Simulation summary

* V_O–H complex near the a-HfO2/a-In2O3 interface, d_int = 2.4 Å (in a-In2O3, from interface #1): HSE06 (remark: one site in one model; a lower structure may be missing; the passivant doesn't stay bonded at the defect; includes a wider rearrangement of the stack; not checked against measurements) binding energy (positive if bound) relative to interstitial H 4.9 Å into the amorphous In2O3 (Fermi level at the VBM of amorphous In2O3) -0.74 eV, binding energy (positive if bound) relative to interstitial H 4.9 Å into the amorphous In2O3 (Fermi level at mid-gap of amorphous In2O3) -0.74 eV, binding energy (positive if bound) relative to interstitial H 4.9 Å into the amorphous In2O3 (Fermi level at the CBM of amorphous In2O3) -0.74 eV